Simulation summary

According to HSE, a N–Ge defect pair (N_O–Ge_Y) in bixbyite Y2O3 (charge +1, spin 1/2, on the Y site with 6 O at a mean 2.28 Å, about C1 symmetry, nucleus: O with 1 Ge at 1.83 Å and 3 Y at 2.38 to 2.48 Å, 2.84 Å from the atom with the most spin) has a principal ¹⁷O hyperfine value (smallest in size) of -1.58 MHz, a principal ¹⁷O hyperfine value (middle in size) of -1.79 MHz, a principal ¹⁷O hyperfine value (largest in size) of -13.0 MHz and a core-polarization part of the isotropic ¹⁷O hyperfine coupling of 2.77 MHz.
According to r²SCAN ΔSCF on r²SCAN+rVV10 geometries, an N atom (bonded to 2 C and Zr, and to Si of the surface; one of 2 alike) of intact adsorbed ZrCp(NMe2)3 on dried amorphous SiO2, with strained, exposed Si and 1.4 free OH per nm² (coverage 0.69 per nm²) (remark: not checked against measurements; one small patch, and a learned potential made the glass; the surface is metastable, as it has a lower form; partly dissociated, with a bond stretched by over 18%; at best metastable, as a reacted form is lower) has a core-level N 1s binding-energy shift (relative to N bonded to 2 C and Zr in gaseous ZrCp(NMe2)3, a mean over 3 such atoms) of 2.22 eV, an initial-state part of the N 1s shift (relative to N bonded to 2 C and Zr in gaseous ZrCp(NMe2)3, a mean over 3 such atoms) of 2.76 eV and a final-state (screening) part of the N 1s shift (relative to N bonded to 2 C and Zr in gaseous ZrCp(NMe2)3, a mean over 3 such atoms) of -0.54 eV.